{"formula": "MoNi9Si2", "sg": "P4/mmm", "xc": "r²SCAN", "interband part of Im ε(ω) at a photon energy of 0.5 eV": 54, "interband part of Im ε(ω) at a photon energy of 0.75 eV": 58, "interband part of Im ε(ω) at a photon energy of 1 eV": 49, "interband part of Im ε(ω) at a photon energy of 1.25 eV": 55, "interband part of Im ε(ω) at a photon energy of 1.5 eV": 51, "interband part of Im ε(ω) at a photon energy of 2 eV": 31}
{"formula": "Y2IrSn6", "sg": "Cmmm", "xc": "r²SCAN", "interband part of Im ε(ω) at a photon energy of 3 eV": 16, "interband part of Im ε(ω) at a photon energy of 5 eV": 9.0}